## hydroxylated m-ZrO2(-111) slab carrying 4.5 bridging OH per nm², reaction C4H9S* + H2 → BuSH + H* at a full inhibitor layer of butanethiol (bound by BuSH + OH* → C4H9S* + H2O; 3.0 per nm²), supercell area of 1.33 nm²
rev-vdW-DF2//r2SCAN+rVV10 results
remark: r2SCAN+rVV10 missed its lab check on layers' densities and losses; a higher saddle may lie on the way; the reference surface relaxed to a lower form; the surface rearranged as it relaxed
energy barrier with respect to the adsorbed state: 0.85 eV
apparent barrier (transition state vs. separated reactants): 0.79 eV

## F-covered α-cristobalite SiO2(101), 4.9 F per nm², ligand transfer F* + AlCl(CH3)2 → CH3* + AlFCl(CH3), which hands CH3 to a top Si atom (originally bonded to 3 O and 1 F), cell area 1.63 nm²
RPBE//r2SCAN+rVV10 results
remark: r2SCAN+rVV10 missed its lab check on barriers; a higher saddle may lie on the way
reaction barrier with respect to the adsorbed reactant: 0.97 eV
energy of the transition state relative to the isolated reactants: 1.13 eV
E_a,reverse relative to an intermediate: 1.55 eV
overall activation energy with desorption included, taken as the largest climb from any state to a later one: 1.13 eV